Simulation summary

Mn2CoAl2B2 in Cmmm was studied in r2SCAN, where its G equals 137 GPa and its Young's modulus E equals 313 GPa.
Within r2SCAN, the (102) surface of ThNi2Sn2 in P4/nmm (no spin) is found to have a work function φ of 4.00 eV.
Within PBE0, U2CaSrO8 in R-3m, rhombohedral is found to have a V/N of 13.1 Å³/atom.
Within r2SCAN, the (110) surface of Mn3Co4Ga in Im-3m (slab: large) is found to have an adsorption energy E_ads of C at the r2SCAN level of 1.33 eV, a r²SCAN adsorption energy of CO of -2.30 eV and a r2SCAN adsorption energy of C relative to that of CO of 3.63 eV.
A (0001)-oriented surface of Nb4Ti3Ba8O24 in P-3m1, trigonal was studied in G0W0 from r²SCAN, with the vacuum from r²SCAN (remark: the crystal distorts in a learned potential), where its G0W0 ionization potential of the most stable surface equals 5.60 eV and its G0W0 electron affinity of the most stable surface equals 1.93 eV.
Interstitial silver in monoclinic gallium telluride in C2/m, monoclinic was studied in the study of a defect (r²SCAN+rVV10, against HSE06's band edges), where its ΔHf of the defect at EF = E_VBM + Eg/2 in its most favorable growth limit equals 1.30 eV and its interstitial formation energy at mid-gap (elemental reference) equals 1.30 eV.
AlNd3Se6 in Cmc2_1, orthorhombic was studied in r²SCAN+rVV10, where its bulk modulus B equals 57 GPa.
Within the study of adsorption in HSE06 (starting from r²SCAN's structures), a (101)-oriented surface of SnIrCa in Pnma, orthorhombic is found to have an adsorption energy E_ads of O at the HSE06 level of -0.35 eV, an adsorption energy E_ads of C at the HSE06 level of 1.56 eV and a ΔΔE_ads(C − O) from HSE06 hybrid DFT of 1.915 eV.
Within r2SCAN, Mg2ScO3 in Immm is found to have a bulk modulus B of 163 GPa.
The (0001) surface of rhombohedral BiFeO3 in R3c was studied in r²SCAN+rVV10, where its surface energy equals 1.23 J/m².
tin(II) phosphite in Cc, monoclinic was studied in HSE06, where its calculated direct band gap equals 4.86 eV and its calculated Eg^SOC equals 4.57 eV.
Within HSE06, a neutral Se vacancy in Zn5SeS4 in I-4m2 is found to have a ΔM_tot per vacancy of 0.00 μ_B.